[ωB97X-D3(BJ)] gaseous TaOBr2⁺, singlet, cation of: dibromooxotantalum: harmonic wavenumber (mode 1 of 6 in ascending order) = 77 cm-1, harmonic wavenumber (mode 2 of 6 in ascending order) = 166 cm-1, harmonic wavenumber (mode 3 of 6 in ascending order) = 220 cm-1, harmonic wavenumber (mode 4 of 6 in ascending order) = 315 cm-1, harmonic wavenumber (mode 5 of 6 in ascending order) = 342 cm-1, harmonic wavenumber (mode 6 of 6 in ascending order) = 1096 cm-1
[PBEsol at r2SCAN's lattice] Si-I, B-N pair (B_Si–N_Si), charge -1, C3v symmetry, local vibrational mode: the highest of 2, 2-fold degenerate: harmonic wavenumber (64-site cell, one k-point) = 718 cm-1